Simulation summary

We ran rev-vdW-DF2 on MoO₂Br₂ on the (110) surface of molybdenum precovered with 6.2 oxygen atoms per nm² (A = 1.12 nm²) (remark: the layer rearranges into a higher form than its reference, and a lower one may exist; it may split as it lands) and found that its shortest bond from adsorbate Mo to surface Mo is 2.51 Å, its shortest bond from adsorbate Br to surface Mo is 2.71 Å, its shortest bond from adsorbate O to surface Mo is 2.07 Å, its longest Mo-Br bond length within the adsorbate is 2.66 Å and its longest Mo-O bond length within the adsorbate is 2.11 Å.